r2SCAN (our DFT code, on a learned potential's structure, transmission mesh ang: 130) run on a (11-21) grain boundary in Ru with C in hole 2 finished: specific resistance γR = 0.647 fΩ m²
r2SCAN (VASP, relaxed) run on atom of tin inserted among 4 Ti and 5 Si neighbours in a void of the amorphous Ti0.50Si0.50 contact film on Si (sample no. 23, site no. 1) finished: ΔE_seg (bulk reference) = -0.31 eV, electron Schottky barrier shift ΔφBn = -0.251 eV, ΔV on dopant incorporation = 18.0 Å³
r2SCAN (CP2K, relaxed, arrangements: 3) run on Se diffusion in a-SiO2 via the Si⁴⁺–O–Al path with Al replacing Si⁴⁺ (model B, across 1, ∠Si–O–Si = 114°, ε = -2.1%, q = -1) finished: site energy difference (final site minus initial site) = -0.580 eV
PET-MAD (a learned potential) run on second variant of the (10-14) grain boundary in ruthenium with the atom at its most crowded site removed finished: segregation energy per point defect = -1.67 eV, grain boundary excess energy = 1.927 J m⁻², grain boundary excess volume = 0.287 angstrom
r2SCAN (VASP, unrelaxed, spin orbit: False) run on Sb-on-Si defect in atomic layer 2 (site 2, next to 4 Si atoms) of the Si/amorphous Ti0.33Si0.67 junction, sample 4 finished: ΔE_seg (bulk reference) = -0.49 eV, electron Schottky barrier shift ΔφBn = -0.575 eV
HSE06 run on O diffusion via the O-Si⁴⁺-O path in +5.0% strained a-SiO2 (model G, around site 62, ∠Si-O-Si = 130° and 134°) finished: site energy difference (final site minus initial site) = -0.560 eV, E_mig = 1.13 eV
CCSD(T) (Psi4, basis: cc-pV(T+d)Z) run on AlH insertion into H3Si-Cl finished: prereactive complex binding energy = 10.07 kJ mol⁻¹
r2SCAN (CP2K, on a learned potential's structure, f shell: True) run on Σ13(134) grain boundary in Mo with O at interstitial sites 1 and 3 finished: specific resistance γR = 1.181 fΩ m²
HSE06 (CP2K, on relaxed structures, arrangements: 3, test path: True) run on silicon atom hopping along the O-Si⁴⁺-O linkage in model B of the amorphous SiO2 network (around site 110, Si-O-Si bond angles of 144° and 135°) finished: E_mig = 0.1 eV
HSE06 (VASP, on relaxed structures, arrangements: 3) run on phosphorus migrating through the Si⁰-Si³⁺-O linkage of a rough SiO2/Si(001) interface (entry 2, with Si-Si distance 2.27 Å and Si-O-Si bond angle 124°) finished: E_f (relative to the atom in c-Si) = 2.96 eV
r2SCAN (our DFT code, on VASP's structure, spin orbit: False) run on Sb-on-Si defect in atomic layer 5 (site 1, next to 4 Si atoms) of the Si/amorphous Pt0.50Si0.50 junction, sample 1 finished: ΔE_seg (bulk reference) = -0.54 eV, electron Schottky barrier shift ΔφBn = -1.381 eV
r2SCAN (VASP, relaxed, k points: 4) run on atom of arsenic inserted among 4 Ti and 4 Si neighbours in a void of the amorphous Ti0.50Si0.50 contact film on Si (sample no. 17, site no. 3) finished: ΔE_seg (bulk reference) = -0.31 eV, electron Schottky barrier shift ΔφBn = 0.035 eV, ΔV on dopant incorporation = 15.3 Å³
r2SCAN run on Σ27(115) iridium grain boundary (second variant) with hydrogen replacing the host atom at the small-volume site finished: segregation energy per point defect = -0.61 eV, grain boundary excess energy = 1.29 J m⁻², grain boundary excess volume = 0.494 angstrom, specific resistance γR = 0.628 fΩ m²
r2SCAN (VASP, relaxed, arrangements: 3) run on single Li hop via Si⁰-Si²⁺-O (Si(001)/SiO2 interface, model A, entry no. 10, r(Si-Si) = 2.37 Å, θ(Si-O-Si) = 138°, strain ε = +6.0%) finished: site energy difference (final site minus initial site) = -0.580 eV
r2SCAN run on P for Si in the film (site 24, with 7 Ti and 2 Si as neighbours) at a contact of amorphous Ti0.50Si0.50 on Si, wide sample 6 finished: ΔV on dopant incorporation = -1.82 Å³, energy change remaining after removal of the dopant = 0.00064 eV, magnitude of the residual volume change after removing the dopant = 0.026 Å³
r2SCAN run on Ru (10-13) grain boundary with interstitial O at sites 1 and 2 and substitutional O at the tight site finished: segregation energy per point defect = -1.38 eV, grain boundary excess energy = -2.18 J m⁻², grain boundary excess volume = 1.24 angstrom, specific resistance γR = 1.243 fΩ m²
HSE06 (VASP, on relaxed structures, force limit: 0.015) run on S migration along Si³⁺–O–Si⁴⁺ in model C of the Si(110)/SiO2 interface (across site 12, Si–O–Si bond angle 136°) under a strain of -0.1% finished: E_mig = 0.88 eV
CCSD(T) at the basis limit run on Al(NH2) insertion step at the H3Si–SH bond finished: prereactive complex binding energy = 10.00 kJ mol⁻¹, insertion barrier ΔE‡ = 60.36 kJ mol⁻¹, energy of reaction = -154.47 kJ mol⁻¹
r2SCAN (VASP, on a learned potential's structure, cutoff ev: 450, mesh ang: 32) run on Σ19(331) iridium grain boundary containing an interstitial oxygen impurity at site 1 finished: segregation energy per point defect = -1.63 eV, grain boundary excess energy = -0.17 J m⁻²
HSE06 run on Ge migration along the Si³⁺–O–Si⁴⁺ path in a-SiO2 containing an oxygen vacancy (across site 4, Si–O–Si angle 119°) finished: site energy difference (final site minus initial site) = 0.07 eV
kinetic Monte Carlo on the mean of r2SCAN and BEEF-vdW run on atomic oxygen on the Cu(111) surface following a 1000 L O2 exposure at 250 K (remark: a bulk oxide is more stable; a saddle wasn't confirmed) finished: θO = 0.25 ML
r2SCAN (our DFT code, on a learned potential's structure, grain ang: 14, mesh ang: 32, relaxed ang: 10) run on Σ13(320) GB of W (one V_W each at the loosely and tightly packed sites) finished: segregation energy per point defect = -1.93 eV, grain boundary excess energy = 3.918 J m⁻²
r2SCAN (our DFT code, free layers: 2, k points: 12, layers: 4) run on O2 on Pd(111), with oxygen at 3/8 ML, away from the pair finished: barrier to O2 dissociation = 0.60 eV, dissociative ΔE_ads of O2 = -0.56 eV, work function of the surface without the incoming O2 = 6.07 eV
r2SCAN (our DFT code, on a learned potential's structure, coarse mesh) run on Σ27(115) grain boundary in Cu with substitutional O at the loose site (3-fold supercell) finished: segregation energy per point defect = -0.17 eV